{"compound": "Pt2SSe3", "space_group": "P3m1", "system": "neutral S interstitial, 24-atom cell, from the pure elements", "method": "rev-vdW-DF2", "formation enthalpy [eV]": 1.7}
{"compound": "NaP", "system": "(001) film, about 10 Å thick, with Li for the outermost Na", "method": "DFT (PBEsol)", "mean NN distance [Å]": 2.512, "thickness d from the bottommost to the topmost atom [Å]": 8.057, "nearest-neighbour separation between a substitutional atom and the host film [Å]": 2.443}